Computed values

r²SCAN on a learned potential's paths predicts that yttrium diffusion via vacancies in monoclinic Y₂Mo₄O₁₅ (space group P2₁/c) (ion charge: 3, path: the easiest) (remark: The barrier in all three directions came out 0.31 eV below that of the easiest path, which can't be so. The two calculations each had a search of their own, and differ in their size corrections or in the hops that they took to DFT, so both are that unsure) has a migration barrier of 2.76 eV.